Si(100)-p(2×2) + 3.4 HF/nm², adsorbed on the bare buckled-dimer surface, removal of one surface atom as SiF2(g), in-plane supercell area: 1.18 nm2
functional: rev-vdW-DF2//r2SCAN+rVV10
remark: not checked against measurements; an upper bound
removal energy at the easiest site found, with any ligands taken from the surface: 4.63 eV